First-principles data

excess argon atom in a-Ta2N, mean over cells, at the most stable site by DFT-r2SCAN (remark: a most stable site has a host atom moved to another place, and a lower one may have been missed; a learned potential made the glass) → distance from Ar to the nearest host atom 2.64 Å, coordination number of Ar 10.3
Mo(110) (clean), band of the up-and-down vibration of H bonded to three Mo (mixed with the in-plane vibration of H bonded to three Mo; one mode per cell) at the reacting site after the step SiH4 → SiH3* + H*, 1.1 nm² cell by DFT-PBEsol (remark: not checked against measurements; the product may have lower forms) → infrared intensity (per cell, field normal to the surface) 0.1 km/mol
the aqueous oxidation of the Ge-Si bond of Ge(GeH3)(SiH3)(OH)-SiH3 (a cluster model of SiGe) by peracetic acid, 3 further explicit waters, etchant at 1 mol/L, multistep oxidation by r2SCAN-D4/SMD//B3LYP-D4 (remark: this method missed its lab check; the vibrations don't confirm a saddle) → Gibbs energy of the first transition state relative to the separated reactants (Si-O forms, 25 °C) 69.0 kJ/mol
aluminum nitride, Mg(Al)–B(Al), charge 0, spin 1/2, about Cs symmetry, nucleus: Al with 4 N at 1.89 to 1.90 Å, 4.6 Å from the atom with the most spin, mean of 2 alike by DFT-HSE06 → quadrupole coupling eQVzz/h of ²⁷Al 1.03 MHz, field-gradient asymmetry η 0.42, net spin on the atom (in its Voronoi cell) 0.003 electrons, net p spin on the atom (in its PAW sphere) 0.002 electrons, net d spin on the atom (in its PAW sphere) 0.001 electrons
AlSc (No. 221), vacancy-mediated migration of Li, on Al's site, paired with a vacancy of Al by DFT-r2SCAN → Bader charge of Li (in the lowest state) 0.82 e, magnetic moment of Li (in the lowest state) 0 μB, relaxation volume (in the lowest state) 0.0 Å³, shortest Li-Sc distance (in the lowest state) 2.88 Å, shortest Li-Al distance (in the lowest state) 3.32 Å
m-hafnium oxide, Si(Hf)–S(O), charge +1, spin 1/2, on the O site with 4 Hf at a mean 2.20 Å, about C1 symmetry, nucleus: S with 1 Si at 2.18 Å, 1 O at 2.35 Å and 3 Hf at 2.57 to 2.76 Å, part of the defect and with the most spin by r2SCAN on HSE06 geometries (remark: this charge is never the stable one; the isotropic part lacks core polarization) → isotropic ³³S hyperfine coupling a 52.8 MHz, axial ³³S hyperfine coupling b (A∥ = a + 2b) 49.7 MHz
wet-etch step in which aqueous HF2⁻ breaks the Al-N bond of the AlN cluster model AlF2(H2O)-NHAl(OH)2(H2O), 3 further explicit waters, etchant at 1 mol/L, a path on which the metal first binds the new group by PBE0-D3(BJ)/SMD//B3LYP-D4 (remark: this method missed its lab check; includes the metal's uptake of water; the metal may hold too few waters; forms with a further bridge, which can be much lower, were left out) → Gibbs energy of the product complex relative to the separated reactants (25 °C) -91.9 kJ/mol
Si0.5Ge0.5(100)-(2×1), with one F on each dimer atom, etch step (*Si)GeF3 + HF(g) → *SiH + GeF4(g) (HF breaking the last Ge-Si back bond; once the site has reacted with 2 F2), at the Ge that starts bonded to F at 1.70, F at 1.76, F at 1.76, F at 2.27 and Si at 2.37 Å, whose 2.37 Å bond breaks, 1.22 nm² cell by rev-vdW-DF2//r2SCAN+rVV10 (remark: r2SCAN+rVV10 missed its lab check on barriers; may include the relief of strain in an etched pit; one random arrangement of the alloy; other bonds change too) → reverse barrier (from the adsorbed products) 1.80 eV
silicon, Te(Si)–B(Si), charge 0, spin 1/2, about Cs symmetry, nucleus: Si with 4 Si at 2.35 to 2.36 Å, 5.78 Å from the atom with the most spin, mean of 4 alike by DFT-HSE06 (remark: the cell is far too small for this state; sensitive to the k-mesh; the isotropic part lacks core polarization) → principal ²⁹Si hyperfine value (smallest in size) -18.9 MHz, principal ²⁹Si hyperfine value (middle in size) -19.0 MHz, principal ²⁹Si hyperfine value (largest in size) -19.8 MHz
V2N (P-31m), interstitial O, most stable site, O taken from O2 gas by PBEsol on rescaled r2SCAN geometries (remark: not checked against measurements) → solution energy (without zero-point energy) -2.38 eV, solution energy (with zero-point energy from r2SCAN) -2.34 eV
gaseous AuI, name: gold monoiodide by binary-encounter-Bethe (BEB) theory on G0W0 levels//ωB97X-D3(BJ) (remark: not checked against measurements) → total electron-impact ionization cross section at 10 eV 0.349 Å², total electron-impact ionization cross section at 12 eV 1.45 Å², total electron-impact ionization cross section at 15 eV 3.63 Å², total electron-impact ionization cross section at 20 eV 6.55 Å², total electron-impact ionization cross section at 30 eV 10.0 Å², total electron-impact ionization cross section at 50 eV 12.2 Å²
amorphous oxide with a metal composition of In:Ga:Zn = 1:4:1, O atom (neighbours Ga at 1.89 Å (which has 4 O), Ga at 1.96 Å (4 O), Ga at 1.98 Å (4 O), Zn at 2.19 Å (4 O); 3.83 Å from the defect) at an O vacancy (charge +2; the missing O was bonded to 3 Ga; nearest metals Ga at 2.4 Å, Ga at 2.8 Å, Ga at 2.9 Å, Ga at 3.2 Å and Ga at 3.3 Å), 1 eV broadening, energy scale calibrated to ZnO's measured peak by r2SCAN with a full core hole (remark: such values missed their lab check; a learned potential made the glass; includes a lasting rearrangement of the glass) → onset of the O K-edge absorption (where the cross-section reaches 0.25 Mb) 533.32 eV, centroid of the O K-edge absorption (over 528 to 548 eV) 538.43 eV, peak energy of the O K-edge absorption (1st of 2 peaks) 534.9 eV, peak energy of the O K-edge absorption (2nd of 2 peaks) 538.2 eV
W(110) (clean surface), O atom (bonded to S) of intact adsorbed MeSO3H, coverage 0.88 per nm² by PBEsol ΔSCF on r2SCAN+rVV10 geometries (remark: not checked against measurements; at best metastable, as a reacted form is lower; a charge-transfer final state, so the main line may lie higher) → core-level O 1s binding-energy shift (relative to O bonded to S in gaseous MeSO3H, after adding the adsorbate-free surface's work function) -1.03 eV
transition state of the gas-phase reaction Ru(EtCp)(dmpd) + Si(NH2)4 → Ru(EtCp)(NH2) + Si(NH2)3(CH(C(CH2)(CH3))2), singlet path, step 2 of 2; second reactant: a molecular model of an amino group; surface modeled: silicon nitride; dmpd: 2,4-dimethylpentadienyl by ωB97X-D3(BJ) (remark: another of the model's groups binds in the highest saddle, which may lie too low) → Ru-C distance (bond that the reaction breaks) 2.55 Å, Ru-C Mayer bond order (bond that the reaction breaks) 0.24, Si-N distance (bond that the reaction breaks) 1.88 Å, Si-N Mayer bond order (bond that the reaction breaks) 0.85, Ru-N distance (bond that the reaction forms) 2.13 Å, Ru-N Mayer bond order (bond that the reaction forms) 0.49
magnesium oxide, Li(Mg)–Li(Mg), charge -1, spin 1/2, about C2v symmetry, nucleus: O with 4 Mg at 2.09 to 2.13 Å and 2 Li at 2.33 to 2.34 Å, with the most spin by DFT-HSE06 (remark: HSE06, which gave the structure, may spread the hole too far) → isotropic ¹⁷O hyperfine coupling a -38.5 MHz, axial ¹⁷O hyperfine coupling b (A∥ = a + 2b) -109 MHz, quadrupole coupling eQVzz/h of ¹⁷O -14.3 MHz, field-gradient asymmetry η 0.05, net spin on the atom (in its Voronoi cell) 0.723 electrons, net s spin on the atom (in its PAW sphere) 0.010 electrons
Cl/Al(110) at a coverage of 4.4 atoms/nm², recoil ejection of Al from the surface, kick along the outward normal to the Al atom, which has 7 Al-Al and 2 Al-Cl bonds to the surface and lies 2.12 Å below the highest atom, 0.90 nm² cell at 0 K, one trajectory after a recoil of 10.26 eV by r2SCAN molecular dynamics → rise of the Al (at 86.51 fs) 3.53 Å, rise of the Al (at 106.32 fs) 4.07 Å, rise of the Al (at 123.97 fs) 4.52 Å, rise of the Al (at 147.08 fs) 5.04 Å
reaction H3PO4 + GeH(OH)(SiH3)2 → H2O + P(O)(OH)2(OGeH(SiH3)2) in water, undissociated molecules at 1 mol/L in pure water, no explicit solvent by r2SCAN-D4/SMD//B3LYP-D4 (remark: checked against only a few measurements) → Gibbs energy of reaction at 25 °C -10.8 kJ/mol
SiO2 over Si3N4, Si dangling bond (backed by three N) with P in place of the Si (charge 0; 2.1 Å into the amorphous Si3N4 from the interface; nearest its centre are P at 0.0 Å, N at 1.7 Å and N at 1.7 Å) in a stack by PBEsol on HSE06 geometries (remark: atoms' shifts narrowly missed their lab check; one small model of the interface) → initial-state N 1s binding-energy shift caused by the defect (one atom 3.6 Å from the defect's centre) 0.02 eV
the reaction CH3N(CH2)CH2* → CH3N(CH)CH2* + H* on Al-terminated Ni2Al3(10-11) by harmonic transition-state theory on r2SCAN+rVV10//rev-vdW-DF2 (remark: the same calculation in rev-vdW-DF2 missed its lab check on barriers) → log10 of the forward rate constant in s⁻¹ (200 °C) 1.1, log10 of the forward rate constant in s⁻¹ (300 °C) 3.4, log10 of the forward rate constant in s⁻¹ (400 °C) 5.0, log10 of the backward rate constant in s⁻¹ (300 °C, per site at unit coverages) 4.3
α-cristobalite SiO2(101) with 4.9 single silanols per nm², gain peak (mostly the O-H stretch of hydrogen-bonded OH bonded to Si; the lower in wavenumber of 2 such) in the infrared difference spectrum (after less before, reacting groups only, field normal to the surface, 20 cm-1 line width) of the step Ge-O-H* + HfCl4 → Ge-O-HfCl3* + HCl (earlier: GeCl4 binds at O-H and loses Cl as HCl, then H2O replaces the grafted group's Cl with OH, releasing HCl (three times)), 1.6 nm² cell by r2SCAN+rVV10 (remark: such values missed their lab check in r2SCAN+rVV10; the product may have lower forms) → harmonic wavenumber 3489 cm-1
SnO2 (amorphous), reaction Sn-O + HBr → Sn-Br + H-O of one molecule with one Sn-O bond, at one 1.93 Å bond picked for a low transition state, with the attacked Sn bonded to 5 O, and the leaving O to 2 Sn at an angle of 128° to the bond by r2SCAN on r2SCAN+rVV10 geometries (remark: the same calculation in r2SCAN+rVV10 missed its lab check on reaction energies; a learned potential made the glass; the search is unsure in glasses with a metal; the molecule falls apart with no barrier; the attacked bond doesn't fully break) → reaction energy (from the free gas and the empty glass, negative if favourable) 0.76 eV
amorphous oxide with a metal composition of In:Ga:Zn = 2:3:1, O atom (bonded to 2 In and 1 Ga at 1.80 to 2.14 Å), defect-free, quenched sample 6 by LAK on r2SCAN geometries (remark: such values missed their lab check; a learned potential made the glass) → quadrupole coupling C_Q of ¹⁷O 4.55 MHz
amorphous In-Zn mixed oxide with a molar In-to-Zn ratio of 2:1, Zn atom (bonded to 4 O; 3.84 Å from the defect) at an O vacancy with one H 3.7 Å away (charge -1; as H on metal; the missing O was bonded to 1 In and 2 Zn; the metals nearest to the vacant site are Zn at 1.7 Å, In at 1.8 Å, Zn at 1.8 Å, Zn at 3.0 Å and In at 3.4 Å) by DFT-r2SCAN (remark: such values missed their lab check; a learned potential made the glass; it may ionize in a larger cell; metals trap two of the electrons, and in HSE06 such forms are almost never as stable as charge +1) → quadrupole coupling C_Q of ⁶⁷Zn -29.3 MHz, field-gradient asymmetry η 0.62
CH2CHCH2-precovered (5.2 nm⁻²), Si-terminated NiSi2(111) with adsorbed SiH3Cl, 1.15 nm² cell by rev-vdW-DF2 (remark: the surface itself rearranges; the layer has a lower arrangement that the search missed; the search may have missed a lower arrangement of the layer) → Si-H bond length within the adsorbate 1.49 Å, Si-Cl bond length within the adsorbate 2.07 Å
gaseous SnCl2(SMe2), name: dichloro(dimethyl sulfide)tin by binary-encounter-Bethe (BEB) theory on G0W0 levels//ωB97X-D3(BJ) (remark: this method missed its lab check) → peak total electron-impact ionization cross section 21.8 Å²
Al0.25Ga0.75As grown pseudomorphically on GaAs(001), As atom (bonded to 1 Al at 2.43 Å and 3 Ga at 2.45 to 2.46 Å; 4.0 Å from the defect's centre; 4.9 Å into the Al0.25Ga0.75As from the interface) at Ga on As's site (charge 0; spin moment 2 μB; 4.9 Å into the Al0.25Ga0.75As from the interface) in a stack by PBEsol ΔSCF on HSE06 geometries (remark: atoms' shifts narrowly missed their lab check; one small model of the interface; the alloy is an ordered stand-in; the mean of any spin-split line; includes this model's interface dipole) → core-level As 3d binding-energy shift (relative to the mean line inside the GaAs without the defect) -0.21 eV
amorphous Ga-Zn mixed oxide with a molar Ga-to-Zn ratio of 1:1, O atom (bonded to 1 Ga and 2 Zn; 3.56 Å from the defect) at interstitial H (charge -1; as H on metal; nearest metals Zn at 1.6 Å, Ga at 2.1 Å, Ga at 2.4 Å, Zn at 3.0 Å and Zn at 3.1 Å) by LAK on r2SCAN geometries (remark: such values missed their lab check; a learned potential made the glass; usually not the lowest form at this charge) → quadrupole coupling C_Q of ¹⁷O 4.81 MHz
Ba/Hf co-doped SrTiO3 perovskite (4 Ba replacing Sr and 4 Hf replacing Ti per 8 f.u.), one quasi-random cell, stress-free, space group Cc, pseudocubic axes a ≤ b ≤ c by PBEsol on r2SCAN+rVV10 geometries (remark: not checked against measurements) → mean Born effective charge of Sr along a 2.51 e, mean Born effective charge of Sr along b 2.63 e, mean Born effective charge of Sr along c 2.63 e, mean Born effective charge of Ba along a 2.78 e, mean Born effective charge of Ba along b 2.72 e, mean Born effective charge of Ba along c 2.72 e
SiO2 on (110) silicon, Si atom (bonded to 3 O at 1.62 to 1.65 Å and 1 Si at 2.43 Å; 1.4 Å from the defect's centre; 4.4 Å into the amorphous SiO2 from the interface) at an O vacancy (charge 0; 3.4 Å into the amorphous SiO2 from the interface) in a stack by PBEsol ΔSCF on HSE06 geometries (remark: atoms' shifts narrowly missed their lab check; one small model of the interface; the frozen core made Si's shifts 12% too large in test molecules; includes this model's interface dipole) → core-level Si 2p binding-energy shift (relative to the mean line inside the Si without the defect) 3.01 eV, initial-state part of the Si 2p shift (relative to the mean line inside the Si without the defect) 1.16 eV, final-state (screening) part of the Si 2p shift (relative to the mean line inside the Si without the defect) 1.85 eV
In DB (neighbors: 2 P, 1 O) near the Al2O3/InP(001) interface (In-terminated InP), 0.4 Å into the InP from interface 2, the lower cation-terminated (001) face of InP against Al2O3, total charge 0, reaction: In-H + H′2 → In-H′ + HH′ by r2SCAN + transition-state theory with a kT/h prefactor (remark: one path at one site in one model; not checked against measurements) → log10 of the zero-point-corrected forward rate per second (at 125 °C) 5.1, log10 of the zero-point-corrected forward rate per second (at 400 °C) 8.6
OH⁻ attack on the Si-O bond of the cluster Si(OH)3-OC(O)CH3 representing deposited SiO2, aqueous phase, 3 further explicit waters, etchant at 1 mol/L, associative path by PBE0-D3(BJ)/SMD//B3LYP-D4 (remark: this method missed its lab check) → Gibbs energy of the reactant complex relative to the separated reactants (25 °C) -23.9 kJ/mol, Gibbs energy of the first transition state relative to the separated reactants (Si-O forms and 2 H transfers, 25 °C) 30.8 kJ/mol, Gibbs energy of the intermediate relative to the separated reactants (adduct, 25 °C) -27.2 kJ/mol, Gibbs energy of the second transition state relative to the separated reactants (Si-O breaks, 25 °C) -22.2 kJ/mol, Gibbs energy of the product complex relative to the separated reactants (25 °C) -72.9 kJ/mol
amorphous oxide with a metal composition of In:Ga:Zn = 4:1:1, Ga atom (bonded to 5 O; 3.70 Å from the defect) at an O vacancy (charge +2; the missing O was bonded to 4 In; nearest metals In at 2.2 Å, In at 2.4 Å, In at 2.5 Å, In at 2.7 Å and In at 3.6 Å) by HSE06 on r2SCAN geometries (remark: such values missed their lab check; a learned potential made the glass) → quadrupole coupling C_Q of ⁷¹Ga 11.8 MHz